First-principles data

SevenNet-l3i5 (machine-learned potential) run on TiAlO3 (R3c, no. 161), ε_[1-100] = +3%, uniaxial finished: E_strain = 5.818 meV/atom, uniaxial stress σ (positive in tension) = 6.407 GPa
LDA run on InAl5N6 (P3m1, no. 156), using the InGa5N6 cell parameters finished: mh* (harmonic average over directions) = 0.730 mₑ